r2SCAN shifted to the HSE06 gap gives spinel MnCr2S4 a long-wavelength refractive index of 2.73, a clamped-ion dielectric permittivity ε(∞) of 7.47, a refractive index at 589 nm of 3.02, a lowest photon energy with direct absorption coefficient α_dir ≥ 1 μm⁻¹ of 2.58 eV, a theoretical E_onset − Eg of 0.38 eV and a lowest photon energy with direct absorption coefficient α_dir ≥ 10 μm⁻¹ of 2.80 eV.